{"formula": "CHCO* → CH* + CO* on Ru(10-15)", "xc": "RPBE//rev-vdW-DF2", "transition-state energy relative to the adsorbed reactant [eV]": 0.25}
{"formula": "HCOOH* → COOH* + H* on Mo(111)", "xc": "rev-vdW-DF2", "remark": "this method missed its lab check", "transition-state energy relative to the adsorbed reactant [eV]": 0.38, "transition-state energy referenced to the vapour-phase reactant [eV]": -1.34}
{"formula": "SiCl4* → SiCl3* + Cl* on Rh(211)", "xc": "rev-vdW-DF2", "remark": "this method missed its lab check; the saddle is mainly another motion than the bond's breaking; further bonds break past the saddle", "transition-state energy relative to the adsorbed reactant [eV]": 0.10, "transition-state energy referenced to the vapour-phase reactant [eV]": -0.74}
{"formula": "AlF2* → AlF* + F* on Ir(111)", "xc": "r²SCAN+rVV10//rev-vdW-DF2", "remark": "the same calculation in rev-vdW-DF2 missed its lab check", "transition-state energy relative to the adsorbed reactant [eV]": 1.31}